Computed values

When the PtVO$_4$ (100) surface in I4$_1$md (top layer O, then PtVO$_2$, from the bulk band edges) is calculated with HSE06, the IP is 6.97 eV.
We ran r2SCAN+U on the barium nickel niobate (0001) surface in P-3m1 (top layer a half layer of Ni, then BaO$_3$) and found that its calculated E$_{gap}$ at the surface is 2.64 eV.
We ran r2SCAN with HSE06 band edges on a vacancy on the Bi sublattice (V$_\text{Bi}$) in Bi$_2$ScGaO$_6$ in P2$_1$/c (in the growth that favours it most) and found that its defect formation energy E^f for a mid-gap Fermi level is -0.82 eV.
We ran HSE06 on the MgBeSe$_2$ (102) surface in I-42d (top layer Se, then Mg$_2$Be$_2$Se$_2$, from the bulk band edges) and found that its electron affinity χ is 2.96 eV.
When the Ti$_3$AlN (130) surface in Cmcm (top layer Al, then 3 Ti) is calculated with r2SCAN, the surface relaxation Δz of the outer Al atoms (relative to the slab center, outward positive) is -0.01 angstrom.
When O-site F (F$_\text{O}$) in dolomite-type CaSn(BO$_3$)$_2$ is calculated with HSE06, the (-/+) CTL above the VBM is 4.39 eV and the (-/+) CTL below the CBM is 1.49 eV.
We ran r2SCAN on the (100) surface of In4GeS4 in Pa-3 (ending in S over 2 In) and found that its surface relaxation Δz of the outer S atoms (relative to the slab center, outward positive) is 0.23 angstrom.
When the chalcopyrite copper aluminum sulfide (110) surface (top layer CuAlS$_2$, then CuAlS$_2$) is calculated with r2SCAN, the energy separation of unfilled surface states below the conduction-band bottom is 0.36 eV and the tensile surface stress τ averaged over in-plane directions is 0.4 N/m.
We ran r2SCAN on the CuAlTeS (11-1) surface in Cc (top layer S, then Al, from the bulk band edges) and found that its electron affinity χ is 3.31 eV.
We ran r2SCAN with HSE06 band edges on a vacancy on the O sublattice (V$_\text{O}$) in SrCa$_5$O$_6$ in C2/m (site 8j at 0.24 0.33 0.75) (remark: further charges may be stable) and found that its unpaired electron number in the q = +2 state is 0.00, its unpaired electron number in the q = +1 state is 1 and its unpaired electron number in the q = 0 state is 0.00.
We ran r2SCAN on the (10-10) surface of ErAgPb in P-62m (ending in Ag over ErAgPb) and found that its WF is 4.29 eV.
We ran HSE06 on a N interstitial (N$_\text{i}$) in Sm$_2$O$_2$(CN$_2$) in P-3m1 (remark: further charges may be stable; 4f levels left out) and found that its (-/0) CTL above the VBM is 2.40 eV, its (-/0) CTL below the CBM is 2.65 eV, its (2-/-) CTL above the VBM is 3.48 eV, its (2-/-) CTL below the CBM is 1.57 eV, its (3-/2-) CTL above the VBM is 3.52 eV and its (3-/2-) CTL below the CBM is 1.53 eV.
When a P–P defect pair (P$_\text{Ge}$–P$_\text{Ge}$) in zincblende SiGe (an ordered alloy) is calculated with r2SCAN (remark: P_Ge–P_Ge(0) can rearrange into a lower defect; P_Ge–P_Ge can rearrange into a lower defect), the (0/+) CTL above the VBM is 0.83 eV.
When the (001) surface of DyIr2B2 in Fddd (ending in DyB2 over 2 Ir) is calculated with r2SCAN, the WF is 3.43 eV.
When the La$_4$ZnIn$_3$ (001) surface in P4/mmm (top layer In, then La, In, La and In) is calculated with r2SCAN, the WF is 3.92 eV.
We ran r2SCAN on Gd$_2$GeO$_5$ in P2$_1$/c and found that its atomic volume is 13.7 Å^3/atom.
We ran r2SCAN+rVV10 with HSE06 band edges on a vacancy on the N sublattice (V$_\text{N}$) in boron nitride in P6$_3$/mmc (remark: The perfect crystal gains by a distortion that a defect or a carrier set off in another calculation, so it is probably unstable at 0 K, and these numbers are for the undistorted form; From another starting structure this defect rearranged the whole cell, so a lower form exists, its energies are upper limits, and its levels may be wrong) and found that its full width at half maximum of the emission band at 300 K for hole capture at charge 0 is 0.60 eV.
We ran CCSD(T) embedded in RPA+ on F vacancy diffusion in fluorite-type barium fluoride (charge state +1) and found that its E$_m$ (shortest jump, 3.10 Å) is 0.39 eV.
We ran r2SCAN+U on the NiMn$_4$O$_8$ (100) surface in C2/m (top layer O, then NiMn$_2$O$_2$, from the bulk band edges) and found that its IP is 5.75 eV.
We ran r2SCAN on a chemically disordered alloy of La$_x$Mg$_{1-x}$CoGe (x = 0.75) in P4/nmm and found that its atomic volume is 19.9 Å^3/atom.
When Ga-site Mg (Mg$_\text{Ga}$) in GaAlO$_3$ in Pna2$_1$ (site 4a at 0.18 0.84 0.19) is calculated with HSE06 (remark: further charges may be stable), the (-/0) CTL above the VBM is 1.03 eV and the (-/0) CTL below the CBM is 4.25 eV.
When N on O's site next to interstitial H in MgO in Fm-3m is calculated with r2SCAN, the (0/+) CTL above the VBM is 0.17 eV and the (2-/0) CTL above the VBM is 5.51 eV.
We ran r2SCAN on the Y$_3$Pd$_5$ (111) surface in Cmcm (top layer Pd, then YPd) and found that its WF is 3.89 eV.
We ran HSE06 on Cd-site Tb (Tb$_\text{Cd}$) in Cd$_4$TeSe$_3$ in Pmm2 (site 1b at 0 0.5 0.04) (remark: 4f levels left out) and found that its (0/+) CTL above the VBM is 1.27 eV and its (0/+) CTL below the CBM is 0.01 eV.
We ran r2SCAN on the (10-11) surface of D019 Fe3Ga in P63/mmc (ending in 2 Fe over FeGa) and found that its WF is 4.03 eV.
When a vacancy on the Mg sublattice (V$_\text{Mg}$) in Ca$_2$Mg$_2$GeSi in P4mm is calculated with r2SCAN with HSE06 band edges, the (-/0) CTL above the VBM is 0.01 eV, the (-/0) CTL below the CBM is 0.48 eV, the (2-/-) CTL above the VBM is 0.04 eV and the (2-/-) CTL below the CBM is 0.45 eV.
We ran r2SCAN+rVV10 with HSE06 band edges on a Sn interstitial (Sn$_\text{i}$) in MgSnSb$_2$ in I-42d (remark: further charges may be stable) and found that its unpaired electron number in the q = +2 state is 0.00, its unpaired electron number in the q = +1 state is 1 and its unpaired electron number in the q = 0 state is 0.00.
When the CdSiN$_2$ (110) surface in I-42d (top layer N, then CdSi) is calculated with r2SCAN, the surface relaxation Δz of the outer N atoms (relative to the slab center, outward positive) is 0.04 angstrom.
We ran r2SCAN on the neodymium oxyhydride (111) surface in P4/nmm (top layer Nd, then Nd$_2$H$_4$O$_4$, from the bulk band edges) (remark: 4f levels left out) and found that its IP is 4.08 eV.
When Ga-site Si (Si$_\text{Ga}$) in GaAlP$_2$ in R3m is calculated with HSE06, the (0/+) CTL above the VBM is 2.21 eV and the (0/+) CTL below the CBM is 0.05 eV.
When N vacancy in wurtsalt ZnZrN2 in P3m1 (site 1c at 2/3 1/3 0.19) is calculated with HSE06 (remark: further charges may be stable), the (-/0) CTL above the VBM is 2.76 eV, the (-/0) CTL below the CBM is 0.45 eV, the (3-/-) CTL above the VBM is 3.01 eV and the (3-/-) CTL below the CBM is 0.20 eV.
We ran r2SCAN on the (110) surface of Co5Al3 in Cmmm (ending in half a plane of CoAl over CoAl and 2 Co) and found that its surface relaxation Δz of the outer Al atoms (relative to the slab center, outward positive) is -0.07 angstrom and its surface relaxation Δz of the outer Co atoms (relative to the slab center, outward positive) is -0.20 angstrom.